Formula	System	Theory	Remark	Result
gaseous Mo(PMe3)	name: (trimethylphosphine)molybdenum	G0W0@ωB97X-D3(BJ)//ωB97X-D3(BJ)	not checked against measurements; a ground state's spin is unsure	binding energy of occupied level 7 counted down from the HOMO, degenerate levels counted once 12.4 eV; binding energy of occupied level 8 counted down from the HOMO, degenerate levels counted once 14.3 eV; binding energy of occupied level 9 counted down from the HOMO, degenerate levels counted once 14.7 eV; binding energy of occupied level 10 counted down from the HOMO, degenerate levels counted once 15.4 eV; binding energy of occupied level 11 counted down from the HOMO, degenerate levels counted once 15.8 eV; binding energy of occupied level 12 counted down from the HOMO, degenerate levels counted once 18.3 eV
gaseous GeFI	name: fluoroiodogermylene	G0W0@ωB97X-D3(BJ)//ωB97X-D3(BJ)	not checked against measurements	binding energy of occupied level 7 counted down from the HOMO, degenerate levels counted once 21.3 eV; binding energy of occupied level 8 counted down from the HOMO, degenerate levels counted once 35.9 eV
gaseous SiF4(NH3)	name: amminetetrafluorosilicon	G0W0@ωB97X-D3(BJ)//ωB97X-D3(BJ)	-	binding energy of occupied level 7 counted down from the HOMO, degenerate levels counted once 17.9 eV; binding energy of occupied level 8 counted down from the HOMO, degenerate levels counted once 19.2 eV
gaseous ReF3	name: rhenium trifluoride	G0W0@ωB97X-D3(BJ)//ωB97X-D3(BJ)	not checked against measurements	binding energy of occupied level 7 counted down from the HOMO, degenerate levels counted once 17.9 eV; binding energy of occupied level 8 counted down from the HOMO, degenerate levels counted once 37.3 eV
gaseous BCl2(acac)	name: (acetylacetonato)dichloroborane	G0W0@ωB97X-D3(BJ)//ωB97X-D3(BJ)	-	binding energy of occupied level 7 counted down from the HOMO, degenerate levels counted once 13.9 eV; binding energy of occupied level 8 counted down from the HOMO, degenerate levels counted once 14.0 eV; binding energy of occupied level 9 counted down from the HOMO, degenerate levels counted once 14.9 eV; binding energy of occupied level 10 counted down from the HOMO, degenerate levels counted once 15.4 eV; binding energy of occupied level 11 counted down from the HOMO, degenerate levels counted once 15.9 eV; binding energy of occupied level 12 counted down from the HOMO, degenerate levels counted once 16.0 eV
gaseous PMe	name: methylphosphorus	G0W0@ωB97X-D3(BJ)//ωB97X-D3(BJ)	not checked against measurements	binding energy of occupied level 7 counted down from the HOMO, degenerate levels counted once 18.4 eV; binding energy of occupied level 8 counted down from the HOMO, degenerate levels counted once 23.5 eV
gaseous Rh(acac)(chd)	name: (acetylacetonato)(1,3-cyclohexadiene)rhodium	G0W0@ωB97X-D3(BJ)//ωB97X-D3(BJ)	not checked against measurements	binding energy of occupied level 7 counted down from the HOMO, degenerate levels counted once 10.5 eV; binding energy of occupied level 8 counted down from the HOMO, degenerate levels counted once 11.4 eV; binding energy of occupied level 9 counted down from the HOMO, degenerate levels counted once 12.1 eV; binding energy of occupied level 10 counted down from the HOMO, degenerate levels counted once 12.2 eV; binding energy of occupied level 11 counted down from the HOMO, degenerate levels counted once 12.8 eV; binding energy of occupied level 12 counted down from the HOMO, degenerate levels counted once 12.8 eV
gaseous SiCpH2	name: (cyclopentadienyl)dihydridosilicon	G0W0@ωB97X-D3(BJ)//ωB97X-D3(BJ)	not checked against measurements	binding energy of occupied level 7 counted down from the HOMO, degenerate levels counted once 12.4 eV; binding energy of occupied level 8 counted down from the HOMO, degenerate levels counted once 12.5 eV; binding energy of occupied level 9 counted down from the HOMO, degenerate levels counted once 13.1 eV; binding energy of occupied level 10 counted down from the HOMO, degenerate levels counted once 14.0 eV; binding energy of occupied level 11 counted down from the HOMO, degenerate levels counted once 14.1 eV; binding energy of occupied level 12 counted down from the HOMO, degenerate levels counted once 16.7 eV
gaseous SeO(OH)2	name: dihydroxooxoselenium	G0W0@ωB97X-D3(BJ)//ωB97X-D3(BJ)	-	binding energy of occupied level 7 counted down from the HOMO, degenerate levels counted once 15.8 eV; binding energy of occupied level 8 counted down from the HOMO, degenerate levels counted once 17.2 eV; binding energy of occupied level 9 counted down from the HOMO, degenerate levels counted once 18.4 eV
gaseous SiF2(NEtMe)	name: (ethylmethylamido)difluorosilicon	G0W0@ωB97X-D3(BJ)//ωB97X-D3(BJ)	not checked against measurements	binding energy of occupied level 7 counted down from the HOMO, degenerate levels counted once 14.3 eV; binding energy of occupied level 8 counted down from the HOMO, degenerate levels counted once 14.8 eV; binding energy of occupied level 9 counted down from the HOMO, degenerate levels counted once 15.2 eV; binding energy of occupied level 10 counted down from the HOMO, degenerate levels counted once 15.5 eV; binding energy of occupied level 11 counted down from the HOMO, degenerate levels counted once 15.7 eV; binding energy of occupied level 12 counted down from the HOMO, degenerate levels counted once 16.2 eV
gaseous BMe2(NEtMe)	name: (ethylmethylamino)dimethylborane	G0W0@ωB97X-D3(BJ)//ωB97X-D3(BJ)	-	binding energy of occupied level 7 counted down from the HOMO, degenerate levels counted once 14.1 eV; binding energy of occupied level 8 counted down from the HOMO, degenerate levels counted once 14.4 eV; binding energy of occupied level 9 counted down from the HOMO, degenerate levels counted once 15.1 eV; binding energy of occupied level 10 counted down from the HOMO, degenerate levels counted once 15.9 eV; binding energy of occupied level 11 counted down from the HOMO, degenerate levels counted once 17.0 eV
gaseous C2H5	name: ethyl radical	G0W0@ωB97X-D3(BJ)//ωB97X-D3(BJ)	not checked against measurements	binding energy of occupied level 7 counted down from the HOMO, degenerate levels counted once 15.9 eV; binding energy of occupied level 8 counted down from the HOMO, degenerate levels counted once 19.9 eV; binding energy of occupied level 9 counted down from the HOMO, degenerate levels counted once 20.6 eV; binding energy of occupied level 10 counted down from the HOMO, degenerate levels counted once 24.1 eV; binding energy of occupied level 11 counted down from the HOMO, degenerate levels counted once 24.6 eV
gaseous RuI2(CO)2	name: dicarbonyldiiodoruthenium	G0W0@ωB97X-D3(BJ)//ωB97X-D3(BJ)	not checked against measurements	binding energy of occupied level 7 counted down from the HOMO, degenerate levels counted once 16.8 eV; binding energy of occupied level 8 counted down from the HOMO, degenerate levels counted once 17.0 eV; binding energy of occupied level 9 counted down from the HOMO, degenerate levels counted once 17.2 eV; binding energy of occupied level 10 counted down from the HOMO, degenerate levels counted once 17.5 eV; binding energy of occupied level 11 counted down from the HOMO, degenerate levels counted once 20.0 eV; binding energy of occupied level 12 counted down from the HOMO, degenerate levels counted once 20.7 eV
gaseous NbI4	name: niobium tetraiodide	G0W0@ωB97X-D3(BJ)//ωB97X-D3(BJ)	not checked against measurements	binding energy of occupied level 7 counted down from the HOMO, degenerate levels counted once 11.3 eV; binding energy of occupied level 8 counted down from the HOMO, degenerate levels counted once 11.5 eV; binding energy of occupied level 9 counted down from the HOMO, degenerate levels counted once 12.0 eV; binding energy of occupied level 10 counted down from the HOMO, degenerate levels counted once 20.9 eV; binding energy of occupied level 11 counted down from the HOMO, degenerate levels counted once 21.3 eV
gaseous BHCl2	name: dichloroborane	G0W0@ωB97X-D3(BJ)//ωB97X-D3(BJ)	not checked against measurements	binding energy of occupied level 7 counted down from the HOMO, degenerate levels counted once 25.8 eV; binding energy of occupied level 8 counted down from the HOMO, degenerate levels counted once 26.7 eV
gaseous PH2Ph	name: phenylphosphine	G0W0@ωB97X-D3(BJ)//ωB97X-D3(BJ)	-	binding energy of occupied level 7 counted down from the HOMO, degenerate levels counted once 13.8 eV; binding energy of occupied level 8 counted down from the HOMO, degenerate levels counted once 14.6 eV; binding energy of occupied level 9 counted down from the HOMO, degenerate levels counted once 15.4 eV; binding energy of occupied level 10 counted down from the HOMO, degenerate levels counted once 17.2 eV; binding energy of occupied level 11 counted down from the HOMO, degenerate levels counted once 19.0 eV; binding energy of occupied level 12 counted down from the HOMO, degenerate levels counted once 19.8 eV
gaseous MnOBr2	name: dibromooxomanganese	G0W0@ωB97X-D3(BJ)//ωB97X-D3(BJ)	not checked against measurements	binding energy of occupied level 7 counted down from the HOMO, degenerate levels counted once 11.5 eV; binding energy of occupied level 8 counted down from the HOMO, degenerate levels counted once 11.7 eV; binding energy of occupied level 9 counted down from the HOMO, degenerate levels counted once 12.1 eV; binding energy of occupied level 10 counted down from the HOMO, degenerate levels counted once 12.3 eV; binding energy of occupied level 11 counted down from the HOMO, degenerate levels counted once 12.4 eV; binding energy of occupied level 12 counted down from the HOMO, degenerate levels counted once 13.2 eV
gaseous ReI3	name: rhenium triiodide	G0W0@ωB97X-D3(BJ)//ωB97X-D3(BJ)	not checked against measurements	binding energy of occupied level 7 counted down from the HOMO, degenerate levels counted once 10.2 eV; binding energy of occupied level 8 counted down from the HOMO, degenerate levels counted once 10.5 eV; binding energy of occupied level 9 counted down from the HOMO, degenerate levels counted once 10.5 eV; binding energy of occupied level 10 counted down from the HOMO, degenerate levels counted once 10.7 eV; binding energy of occupied level 11 counted down from the HOMO, degenerate levels counted once 10.7 eV; binding energy of occupied level 12 counted down from the HOMO, degenerate levels counted once 11.0 eV
gaseous Si(GeH3)F3	name: trifluoro(germyl)silane	G0W0@ωB97X-D3(BJ)//ωB97X-D3(BJ)	-	binding energy of occupied level 7 counted down from the HOMO, degenerate levels counted once 18.2 eV; binding energy of occupied level 8 counted down from the HOMO, degenerate levels counted once 19.4 eV
gaseous YCp3	name: tris(cyclopentadienyl)yttrium	G0W0@ωB97X-D3(BJ)//ωB97X-D3(BJ)	not checked against measurements	binding energy of occupied level 7 counted down from the HOMO, degenerate levels counted once 13.4 eV; binding energy of occupied level 8 counted down from the HOMO, degenerate levels counted once 13.5 eV; binding energy of occupied level 9 counted down from the HOMO, degenerate levels counted once 17.0 eV; binding energy of occupied level 10 counted down from the HOMO, degenerate levels counted once 17.4 eV; binding energy of occupied level 11 counted down from the HOMO, degenerate levels counted once 17.7 eV; binding energy of occupied level 12 counted down from the HOMO, degenerate levels counted once 17.9 eV
gaseous Cu(OtBu)	name: (tert-butoxo)copper	G0W0@ωB97X-D3(BJ)//ωB97X-D3(BJ)	not checked against measurements	binding energy of occupied level 7 counted down from the HOMO, degenerate levels counted once 12.5 eV; binding energy of occupied level 8 counted down from the HOMO, degenerate levels counted once 12.7 eV; binding energy of occupied level 9 counted down from the HOMO, degenerate levels counted once 13.6 eV; binding energy of occupied level 10 counted down from the HOMO, degenerate levels counted once 14.9 eV; binding energy of occupied level 11 counted down from the HOMO, degenerate levels counted once 15.1 eV; binding energy of occupied level 12 counted down from the HOMO, degenerate levels counted once 17.5 eV
gaseous SiCl2(NMe3)	name: dichloro(trimethylamine)silicon	G0W0@ωB97X-D3(BJ)//ωB97X-D3(BJ)	-	binding energy of occupied level 7 counted down from the HOMO, degenerate levels counted once 12.8 eV; binding energy of occupied level 8 counted down from the HOMO, degenerate levels counted once 14.1 eV; binding energy of occupied level 9 counted down from the HOMO, degenerate levels counted once 14.4 eV; binding energy of occupied level 10 counted down from the HOMO, degenerate levels counted once 15.3 eV; binding energy of occupied level 11 counted down from the HOMO, degenerate levels counted once 15.5 eV; binding energy of occupied level 12 counted down from the HOMO, degenerate levels counted once 17.2 eV
gaseous ScCl2(OMe)	name: dichloro(methoxo)scandium	G0W0@ωB97X-D3(BJ)//ωB97X-D3(BJ)	not checked against measurements	binding energy of occupied level 7 counted down from the HOMO, degenerate levels counted once 16.1 eV; binding energy of occupied level 8 counted down from the HOMO, degenerate levels counted once 22.5 eV; binding energy of occupied level 9 counted down from the HOMO, degenerate levels counted once 23.9 eV; binding energy of occupied level 10 counted down from the HOMO, degenerate levels counted once 30.7 eV
gaseous Ti(MeCp)F3	name: trifluoro(methylcyclopentadienyl)titanium	G0W0@ωB97X-D3(BJ)//ωB97X-D3(BJ)	not checked against measurements	binding energy of occupied level 7 counted down from the HOMO, degenerate levels counted once 14.1 eV; binding energy of occupied level 8 counted down from the HOMO, degenerate levels counted once 14.1 eV; binding energy of occupied level 9 counted down from the HOMO, degenerate levels counted once 14.3 eV; binding energy of occupied level 10 counted down from the HOMO, degenerate levels counted once 14.5 eV; binding energy of occupied level 11 counted down from the HOMO, degenerate levels counted once 14.7 eV; binding energy of occupied level 12 counted down from the HOMO, degenerate levels counted once 15.0 eV